Computed values

LiPSe2 [Cc, monoclinic] | r²SCAN | volume: 21.9 Å³/atom
Hf2ZrFeIr2Al3 [Cm, monoclinic] | r²SCAN | electrons per atom (filled shells, Hf 5d): 3.0 | band centre from the Fermi level (filled shells, Hf 5d): -2.84 eV | electrons per atom (filled shells, Zr 4d): 3.0 | band centre from the Fermi level (filled shells, Zr 4d): -2.64 eV | electrons per atom (filled shells, Fe 3d): 6.9 | band centre from the Fermi level (filled shells, Fe 3d): -1.93 eV